Rh₆La₂P (space group Fm3̄m, cubic) by r²SCAN -> mean Bader basin volume (La) 18.3 Å³, mean Bader basin volume (Rh) 17.8 Å³, mean Bader basin volume (P) 11.9 Å³
SnZr₅ (space group Cmmm, orthorhombic) by r²SCAN -> mean Bader basin volume (Zr) 21.1 Å³, mean Bader basin volume (Sn) 30.9 Å³
CsZnGaF6 (space group Imma) by r²SCAN -> mean Bader basin volume (Cs) 37.2 Å³, mean Bader basin volume (Zn) 8.5 Å³, mean Bader basin volume (Ga) 6.4 Å³, mean Bader basin volume (F) 14.2 Å³
FeMoBaP₂ (space group I4̄m2, tetragonal) by r²SCAN -> mean Bader basin volume (Ba) 25.6 Å³, mean Bader basin volume (Mo) 16.0 Å³, mean Bader basin volume (Fe) 12.6 Å³, mean Bader basin volume (P) 23.1 Å³
MoPt2GeSi2 (space group Pmc21) by r²SCAN -> mean Bader basin volume (Mo) 14.8 Å³, mean Bader basin volume (Pt) 19.6 Å³, mean Bader basin volume (Ge) 13.7 Å³, mean Bader basin volume (Si) 11.6 Å³
Ti4Nb2Al3C3 (space group C2/c) by r²SCAN -> mean Bader basin volume (Ti) 9.9 Å³, mean Bader basin volume (Nb) 14.9 Å³, mean Bader basin volume (Al) 20.8 Å³, mean Bader basin volume (C) 12.2 Å³
U2PtCu3Si4 (space group P-4m2) by r²SCAN -> mean Bader basin volume (U) 20.4 Å³, mean Bader basin volume (Pt) 21.4 Å³, mean Bader basin volume (Cu) 13.0 Å³, mean Bader basin volume (Si) 15.3 Å³
VPbO₃ (space group P4mm, tetragonal) by r²SCAN+U -> mean Bader basin volume (Pb) 20.7 Å³, mean Bader basin volume (V) 7.9 Å³, mean Bader basin volume (O) 13.3 Å³